* surface reaction CH3OH_ads → CH2OH_ads + H_ads on Ir(111) with 9.7 × 10¹⁴ cm⁻² of preadsorbed O, 1.03 nm² of surface per periodic cell: optB88-vdW//rev-vdW-DF2 (remark: not checked against measurements; the layer rearranges into a higher form than its reference, and a lower one may exist; the search may have missed a lower arrangement of the layer) reaction energy relative to isolated adsorbed species, without coadsorbate interactions 0.73 eV